crystal & system & method & Bader charge of the Ce atom (defect charge +1) [e] & Bader charge of the Ce atom (defect charge 0) [e] & Bader charge of the Ce atom (defect charge -1) [e] \\
\hline
YAG garnet & Ce$_{Y}$ & r2SCAN & 2.42 & 2.13 & 1.89 \\